Simulation summary

[transition-state theory on ωB97M-V//r2SCAN+rVV10] a-HfO₂ (6.7 OH/nm²), reaction O-H* + Hf(NMe2)4 → O-Hf(NMe2)3* + HNMe2 (Hf(NMe2)4 = tetrakis(dimethylamido)hafnium) at a full inhibitor layer of imidazole (bound by imidazole + OH* → C3H3N2* + H2O; 3.3 per nm²), less one molecule per cell,, cell footprint 1.19 nm², gas pressure set to 10 Pa (remark: not checked against measurements; from a constrained structure, not a true saddle; one patch of a glass that a learned potential made; with estimated vibrations): lg(r_net / s⁻¹) per site, competing pathways excluded, T = 150 °C = 4.1, lg(r_net / s⁻¹) per site, competing pathways excluded, T = 250 °C = 4.1, lg(r_net / s⁻¹) per site, competing pathways excluded, T = 350 °C = 4.0